DFT results

[r²SCAN] orthorhombic Ba2PdGe (barium palladium germanide) (Amm2, No. 38): imaginary part of the interband dielectric function at 0.5 eV = 18, imaginary part of the interband dielectric function at 0.75 eV = 12, imaginary part of the interband dielectric function at 1 eV = 17, imaginary part of the interband dielectric function at 1.25 eV = 14, imaginary part of the interband dielectric function at 1.5 eV = 14, imaginary part of the interband dielectric function at 2 eV = 12
[r²SCAN] monoclinic LaCH (C2/m, No. 12): imaginary part of the interband dielectric function at 0.5 eV = 27, imaginary part of the interband dielectric function at 0.75 eV = 25, imaginary part of the interband dielectric function at 1 eV = 19, imaginary part of the interband dielectric function at 1.25 eV = 13, imaginary part of the interband dielectric function at 1.5 eV = 8.3, imaginary part of the interband dielectric function at 2 eV = 5.5